MnFe5Pt2 (I4/mmm) by DFT (PBEsol) → ΔEf -0.01 eV atom⁻¹
Sc2CoSnGe (#12) by r2SCAN+rVV10 (remark: doubtful: it includes the strain energy of another functional's geometry) → ΔEf -0.66 eV atom⁻¹
WP4 (#15) by DFT (PBEsol) → ΔEf -0.32 eV atom⁻¹
W6SnPb (#200) by MACE-MPA-0 (machine-learned potential) → ΔEf 0.61 eV atom⁻¹
In7AlSb8 (#38) by DFT (PBEsol) → ΔEf -0.07 eV atom⁻¹
Ag8In (#139) by SOGGA11 → ΔEf -0.03 eV atom⁻¹
MnCoPtAl (#216) by DFT (PBEsol) → ΔEf -0.52 eV atom⁻¹
YPd2In3 (P6/mmm) by r2SCAN+D3(BJ) → ΔEf -0.61 eV atom⁻¹
CSe2 (#136) by SCAN+rVV10 (remark: doubtful: it relaxed to a cell whose proportions differ from the given one's by over 8%) → ΔEf 0.74 eV atom⁻¹
Ba4Zn6TlGaSn8 (I-42m) by r2SCAN meta-GGA → ΔEf -0.44 eV atom⁻¹
InGaAs2 (#156) by r2SCAN meta-GGA → ΔEf -0.38 eV atom⁻¹
NbPd (#10) by MACE-MPA-0 (machine-learned potential) → ΔEf -0.29 eV atom⁻¹